CH2C(O)CHCO(a) → CHC(O)CHCO(a) + H(a) on the Ru(10-11) facet; rev-vdW-DF2; r(C···H) of the scissile bond in the transition structure 1.62 Å; ν‡ (magnitude of the imaginary frequency, fixed slab) 911 cm^-1; q_Bader(ads) at the TS -1.45 e; ZPVE correction to the forward barrier height -0.19 eV